First-principles data

HSE06 run on monoclinic HfO2 (P21/c), Sn on Hf's site next to a vacancy of O, on the O site with 3 Hf neighbours at a mean 2.08 Å, net spin 0 μB at charge 0 and 1 μB at charge -1 (remark: the host also self-traps holes; such energies were too low in their lab check) finished: vertical emission energy if radiative (hole capture at charge -1) = 3.74 eV, vertical photoionization energy (hole release from charge 0) = 5.71 eV